{"formula": "monoclinic ordered Hg0.5Cd0.5P2N4", "sg": "C2", "xc": "DFT-HSE06", "theoretical bandgap [eV]": 3.0}
{"formula": "tetragonal SnPb3Te4", "sg": "P4/mmm", "xc": "DFT-HSE06", "theoretical bandgap [eV]": 0.7}